DFT results

Ti substituting for Al at the Σ3 (112)[1-10] symmetric tilt grain boundary in CsCl-type RhAl, one solute atom per 0.87 nm² | r2SCAN (remark: not checked against measurements) | impurity segregation energy at the most favourable site with respect to a substitutional lattice site in bulk RhAl (negative = exothermic) -0.23 eV